When Cl occupying the oxygen site in amorphous 1:1:2 In-Ga-Zn oxide (at an O site originally bonded to In at 2.04 Å, Zn at 2.07 Å, Zn at 2.10 Å, In at 2.17 Å) is calculated with hybrid DFT (HSE06) (remark: a learned potential made the glass; not checked against measurements; one site in one model; includes a lasting rearrangement of the glass), the Fermi level, counted upwards from the conduction band minimum, at which the ion takes two electrons and parts into a neutral O vacancy and a distant ion (charge +1) is 0.62 eV.

When F occupying the oxygen site in amorphous 1:2:1 In-Ga-Zn oxide (at an O site originally bonded to Ga at 1.85 Å, Ga at 1.86 Å, In at 2.22 Å) is calculated with HISS (remark: a learned potential made the glass; not checked against measurements; one site in one model), the Fermi level, counted upwards from the conduction band minimum, at which the ion takes two electrons and parts into a neutral O vacancy and a distant ion (charge +1) is 0.48 eV.

We ran DD-PBE0 on Cl on O's site in amorphous In-Ga-Zn oxide (In:Ga:Zn = 2:1:1) (at an O site originally bonded to Ga at 1.83 Å, Ga at 1.84 Å, Zn at 2.03 Å) (remark: a learned potential made the glass; not checked against measurements; one site in one model) and found that its Fermi level, counted upwards from the conduction band minimum, at which the ion takes two electrons and parts into a neutral O vacancy and a distant ion (charge +1) is -0.19 eV.

We ran HISS on F on O's site in amorphous In-Ga-Zn oxide (In:Ga:Zn = 1:3:6) (at an O site originally bonded to In at 2.12 Å, Zn at 2.15 Å, In at 2.29 Å, In at 2.41 Å) (remark: a learned potential made the glass; not checked against measurements; one site in one model) and found that its Fermi level, counted upwards from the conduction band minimum, at which the ion takes two electrons and parts into a neutral O vacancy and a distant ion (charge +1) is 0.14 eV.

When substitutional Cl at the O site in amorphous InGaZnO4 (at an O site originally bonded to Ga at 1.83 Å, In at 2.11 Å, In at 2.18 Å, In at 2.27 Å) is calculated with DD-PBE0 (remark: a learned potential made the glass; not checked against measurements; one site in one model; a lower form of another sort isn't counted), the Fermi level, counted upwards from the conduction band minimum, at which the ion takes two electrons and parts into a neutral O vacancy and a distant ion (charge +1) is -0.79 eV.

We ran HISS on substitutional F on the O site in amorphous In-Zn-O (In:Zn = 1:1) (at an O site originally bonded to Zn at 1.95 Å, In at 2.05 Å, In at 2.11 Å) (remark: a learned potential made the glass; not checked against measurements; one site in one model; includes a lasting rearrangement of the glass) and found that its Fermi level, counted upwards from the conduction band minimum, at which the ion takes two electrons and parts into a neutral O vacancy and a distant ion (charge +1) is 0.56 eV.

We ran hybrid DFT (HSE06) on substitutional F on the O site in amorphous In-Ga-O (In:Ga = 2:1) (mean over 4 sites with 2 In + 1 Ga around the replaced O) (remark: a learned potential made the glass; not checked against measurements; the sites that gave a value needn't be typical; some of the neutral vacancies are shallow in r2SCAN, and may ionise in a larger cell) and found that its Fermi level, counted upwards from the conduction band minimum, at which the ion takes two electrons and parts into a neutral O vacancy and a distant ion (charge +1) is 0.94 eV.

When substitutional Cl on the O site in amorphous In-Zn-O (In:Zn = 1:5) (at an O site originally bonded to Zn at 1.94 Å, Zn at 1.94 Å, Zn at 2.03 Å, Zn at 2.14 Å) is calculated with hybrid DFT (HSE06) (remark: a learned potential made the glass; not checked against measurements; one site in one model; includes a lasting rearrangement of the glass), the Fermi level, counted upwards from the conduction band minimum, at which the ion takes two electrons and parts into a neutral O vacancy and a distant ion (charge +1) is 1.22 eV.

When F on O's site in amorphous In-Ga-Zn oxide (In:Ga:Zn = 3:2:1) (at an O site originally bonded to Ga at 1.89 Å, Zn at 1.94 Å, In at 2.18 Å, In at 2.49 Å) is calculated with DFT (r2SCAN) (remark: a learned potential made the glass; not checked against measurements; one site in one model), the Fermi level, counted upwards from the conduction band minimum, at which the ion takes two electrons and parts into a neutral O vacancy and a distant ion (charge +1) is 1.00 eV.

We ran HSE06 (relaxed in HSE06) on Cl occupying the oxygen site in amorphous 1:4:1 In-Ga-Zn oxide (at an O site originally bonded to Ga at 1.83 Å, Ga at 1.92 Å, Ga at 2.15 Å) (remark: a learned potential made the glass; not checked against measurements; one site in one model) and found that its Fermi level, counted upwards from the conduction band minimum, at which the ion takes two electrons and parts into a neutral O vacancy and a distant ion (charge +1) is 0.41 eV.

We ran DD-PBE0 on F on O's site in amorphous In-Ga-Zn oxide (In:Ga:Zn = 10:1:1) (at an O site originally bonded to In at 2.15 Å, In at 2.15 Å, In at 2.21 Å, In at 2.21 Å) (remark: a learned potential made the glass; not checked against measurements; one site in one model) and found that its Fermi level, counted upwards from the conduction band minimum, at which the ion takes two electrons and parts into a neutral O vacancy and a distant ion (charge +1) is 0.50 eV.

When substitutional Cl on the O site in amorphous Ga-Zn-O (Ga:Zn = 5:1) (at an O site originally bonded to Ga at 1.87 Å, Ga at 1.93 Å, Ga at 1.95 Å) is calculated with HISS (remark: a learned potential made the glass; not checked against measurements; one site in one model; includes a lasting rearrangement of the glass), the Fermi level, counted upwards from the conduction band minimum, at which the ion takes two electrons and parts into a neutral O vacancy and a distant ion (charge +1) is -0.82 eV.